Simulation summary

With r2SCAN meta-GGA, we obtain for an ordered alloy with cadmium at a site fraction x = 1/8 on the gallium sublattice of GaAs (F-43m) (Ga7CdAs8 (F-43m), uncharged cell, pure shear stress on (111) along [11-2], other stresses zero) a true shear stress at a shear strain of 21% of 4.36 GPa, a true shear stress at a shear strain of 24.5% of 4.78 GPa, a true shear stress at a shear strain of 28% of 5.13 GPa, a true shear stress at a shear strain of 31.5% of 5.38 GPa, a true shear stress at a shear strain of 35% of 5.52 GPa and a true shear stress at a shear strain of 38.5% of 5.52 GPa. Calculations on cubic CuPd (Pm-3m) (under (110)[1-11] shear, all other stress components relaxed) with DFT (PBEsol) (remark: so low a stress is rough, and there may be a later peak) yield a true shear stress at a shear strain of 1.4% of 0.35 GPa and a true shear stress at a shear strain of 3.5% of 0.80 GPa. With r2SCAN meta-GGA, we obtain for BeSe (F-43m) (in shear on (111) along [-1-12], other stresses relaxed) a true shear stress at a shear strain of 21% of 11.5 GPa, a true shear stress at a shear strain of 24.5% of 13.2 GPa, a true shear stress at a shear strain of 28% of 14.2 GPa, a true shear stress at a shear strain of 29.8% of 14.3 GPa, a true shear stress at a shear strain of 30.6% of 14.1 GPa and a true shear stress at a shear strain of 31.5% of 12.8 GPa. Calculations on hexagonal WS2 (P63/mmc) (2H polytype, pure shear stress on the (0001) plane in the [2-1-10] direction) with rev-vdW-DF2 yield a true shear stress at a shear strain of 1.4% of 0.23 GPa, a true shear stress at a shear strain of 3.5% of 0.51 GPa, a true shear stress at a shear strain of 5.2% of 0.64 GPa, a true shear stress at a shear strain of 6.1% of 0.68 GPa, a true shear stress at a shear strain of 7% of 0.69 GPa and a true shear stress at a shear strain of 7.9% of 0.67 GPa.